DFT results

Crystal & Space group & Functional & D$_{calc}$ [g/cc] & Energy above the lowest-energy combination of other phases [meV per atom] & E$_{coh}$ per atom [eV atom⁻¹] \\
\hline
MgLu$_{24}$Sr$_{11}$O$_{48}$ & Imm2, orthorhombic & DFT (r2SCAN) & 8.42 & 52 & 6.70 \\